formula & space group & method & result \\
\hline
monoclinic Sr₅Mg₂ intermetallic & #15 & r²SCAN & cell volume per atom 47.1 Å³/atom \\
monoclinic sodium lead neptunium bromide (NaPb₂NpBr₈) & #10 & r²SCAN+U & energy above the ground-state hull 32 meV atom⁻¹; ρ_calc 5.05 g/cm3 \\
tetragonal HfTiCu₄Al₂ intermetallic & #123 & r²SCAN & Cu–Al nearest-neighbor distance 2.59 angstrom; Ti–Cu nearest-neighbor distance 2.59 angstrom; Hf–Cu nearest-neighbor distance 2.67 angstrom \\
monoclinic lithium lead oxide (Li₂PbO₃) & #15 & r²SCAN & K/G 1.75; longitudinal speed of sound 4.82 km/s; transverse acoustic velocity 2.75 km/s; Debye sound velocity v_D 3.05 km/s; Debye temperature θ_D 413 K; κ_L,min 1.2 W m⁻¹ K⁻¹ \\